* NbRh2Zn [Immm]: WC density of electronic states g(E) within roughly 0.4 eV on either side of the Fermi level 0.782 states/eV per atom
* YInO3 [P63cm]: PBEsol direction-averaged optical dielectric constant 4.494, directionally averaged long-wavelength refractive index 2.120, refractive index difference ne − no 0.038
* HfWS2Te2 [P-6m2, No. 187]: rVV10 volume per atom 24.3 Å3/atom
* Cu2Ag [P4/nmm, No. 129]: HSE06 density of electronic states g(E) within roughly 0.2 eV on either side of the Fermi level 0.253 states/eV per atom
* V5Mo [P-3m1, No. 164], ε_biax = -1.2% in the (0001) plane: OFR2 volume per atom 13.4 Å3/atom
* Ga2Al3S8 [C2/m]: MACE-MPA-0 (machine-learned potential) polycrystalline shear modulus in the Voigt-Reuss-Hill approximation 31.60 GPa, Young's modulus (Voigt–Reuss–Hill average) 83.04 GPa, Poisson's ratio from the Hill-averaged bulk and shear moduli 0.314, longitudinal wave speed cL in a polycrystal 6.072 km s⁻¹, transverse wave speed cT in a polycrystalline solid 3.162 km s⁻¹, Debye characteristic temperature from elastic data 392.9 K
* CsNO2 [Amm2, No. 38]: r²SCAN volume per atom 20.4 Å3/atom
* TaTiGe2Si2 [C2/m, No. 12]: HSE06 calculated electronic band gap 0.00 eV